crystal, system, method, remark, result
"hydroxylated monoclinic HfO2(-111), with 2.3 terminal OH and 2.3 bridging OH per nm²", "reaction O-H* + Cu(acac)2 → O-Cu(acac)* + Hacac (first ligand exchange), 1.31 nm² cell", r²SCAN+rVV10, this method missed its lab check on barriers; a higher saddle may lie on the way; a lower path may exist, effective energy barrier including the desorption step (largest climb from any state to any later state) 2.01 eV
inward diffusion of H at the Si-terminated ZrSi2(021) surface, "axes c < a < b, the most weakly bound atom of an adsorbed layer of 9.8 H atoms/nm² (6 per cell), with the others left on the surface, from its most stable site on the surface to that up to 2.58 Å deep", RPBE on rescaled rev-vdW-DF2 geometries, not checked against measurements, overall activation barrier Ea (not ZPE-corrected) 1.18 eV
hydroxylated c-In2O3(111) (bixbyite) with 3.4 bridging OH per nm², "etch step *In + *OH + HF(g) + NH3(g) → *In-F + H2O(g) + NH3(g) (HF turning OH into H2O, with NH3 as the proton's relay), 1.78 nm² cell", HSE06-D3(BJ)//r²SCAN+rVV10, not checked against measurements; a better way to the gas may need less; a higher saddle may lie on the way; includes a rearrangement after desorption; the barrier may be largely the molecule's release from another site; the saddle covers only a later part of the step, "overall Ea (max. rise from any state to a later one, incl. desorption) 2.11 eV"
O ingress at the Al-terminated (100) face of RuAl, "the most weakly bound atom of an adsorbed layer of 9.8 O atoms/nm² (7 per cell), with the others left on the surface, from its most stable site on the surface to that up to 2.15 Å deep", BEEF-vdW on rescaled rev-vdW-DF2 geometries, "not checked against measurements; the layer reconstructs the surface, and other reconstructions may be lower; a whole plane shifted sideways, so it may depend on the slab's size; the saddle leads to a state with another adatom moved", overall activation barrier Ea (not ZPE-corrected) 1.07 eV
fluorine ingress at the (111) face of iridium, "the most weakly bound atom of an adsorbed layer of 5.2 F atoms/nm² (3 per cell), with the others left on the surface, from its most stable site on the surface to that 2.15 to 4.3 Å deep", RPBE on rescaled rev-vdW-DF2 geometries, "not checked against measurements; metastable, as a structure with another adatom moved lies lower; the saddle leads to a state with a displaced host atom; the saddle leads to a state with another adatom moved", overall activation barrier Ea (not ZPE-corrected) 6.62 eV
F out-diffusion at the Co/Si-terminated CoSi2(110) surface, "1.2 F atoms/nm², from its most stable site up to 2.15 Å deep to that on the surface", RPBE on rescaled rev-vdW-DF2 geometries, not checked against measurements, overall activation barrier Ea (not ZPE-corrected) 0.22 eV
defective α-AlF3(01-12) surface with one AlF3 added as an ad-unit, "ligand transfer F* + NbCl5 → Cl* + NbFCl4, which hands Cl to the added Al atom (originally bonded to 5 F), 1.92 nm² cell", rev-vdW-DF2//r²SCAN+rVV10, r2SCAN+rVV10 missed its lab check on barriers; a higher saddle may lie on the way; a lower path may exist; a more strongly bound state lies off this path; the barrier may be largely the molecule's release from another site, overall activation barrier including product desorption (maximum energy increase from any state to a subsequent one) 1.56 eV
α-quartz SiO2(10-10) with 7.6 vicinal silanols per nm², "etch step (*O)3Si(OH) + HF(g) + NH3(g) → (*O)2SiF(OH) + *OH + NH3(g) (HF breaking the Si-O back bond, with NH3 as the proton's relay), 1.31 nm² cell", rev-vdW-DF2//r²SCAN+rVV10, r2SCAN+rVV10 missed its lab check on barriers; a better way to the gas may need less; a higher saddle may lie on the way; a proton is already shared or passed in the adsorbed state, "overall Ea (max. rise from any state to a later one, incl. desorption) 2.29 eV"
HfF4 surface with (-111) orientation, "ligand transfer F* + Hhfac → hfac* + HF, which hands hfac to a top Hf atom (originally bonded to 6 F), 1.78 nm² cell", rev-vdW-DF2//r²SCAN+rVV10, r2SCAN+rVV10 missed its lab check on barriers; a more strongly bound state lies off this path, overall activation barrier including product desorption (maximum energy increase from any state to a subsequent one) 0.66 eV